DFT results

ScIn4GaN6 (P3), Al substituting for In (site 1 of 2), 1 in 12 by vdW-DF2 → calculated largest eigenvalue gap in the neighborhood of the Fermi level 1.095 eV, calculated highest occupied to lowest unoccupied eigenvalue gap 1.095 eV
Au2AgInSb (P3m1), (11-20) surface, 6.4 Å film by HSE06 (remark: doubtful: it includes the strain energy of another functional's geometry) → surface energy 0.47 J m⁻²
PtSeTe (No. 156), Te$_{Pt}$ (q = 0) (site 5 of 5), 45-atom cell, from the pure elements by optPBE-vdW (remark: doubtful: it includes the strain energy of another functional's geometry) → defect formation energy 1.82 eV
Hf$_{3}$Te (No. 1), Vac$_{Te}$ (q = 0), 32-atom cell, Hf-rich by PBEsol → defect formation energy 1.62 eV
CuC$_{3}$NH$_{4}$I (No. 2), free-standing 2D crystal, 2 layers by HSE06+D3 → ionization potential 5.14 eV
CaInBr3, (010) film, about 14 Å thick, with Li for the outermost In by HSE06 → E$_{vac}$ − E$_{CBM}$ 2.44 eV
CaSrPI (No. 160), Vac$_{P}$ (q = 0), 28-atom cell, from the pure elements by AM05 (remark: doubtful: it includes the strain energy of another functional's geometry) → defect formation energy 4.25 eV
(101) PtRh surface (No. 129), 10.2 Å film by r2SCAN → surface energy 2.25 J m⁻²
(001) ordered Sn$_{0.5}$Ge$_{0.5}$O$_{2}$ surface (No. 12), 22.3 Å film by HSE06 → calculated energy gap 4.10 eV
Ag$_{2}$Y$_{2}$S$_{2}$TeSe (No. 1) by r2SCAN+rVV10 (remark: doubtful: it includes the strain energy of another functional's geometry) → enthalpy of formation -1.42 eV per atom
RuI3 (P-31m) by r2SCAN-L → electronic density of states near the Fermi level (within about 0.2 eV) 0.956 states/eV per atom, spin polarization ratio near the Fermi energy -61.82 %, largest local spin magnetic moment μ$_{spin}$ 0.616 Bohr magnetons
LaInAl (P31m), Ge substituting for In, 1 in 9 by r2SCAN+SOC → electronic density of states near the Fermi level (within about 0.4 eV) 0.546 states/eV per atom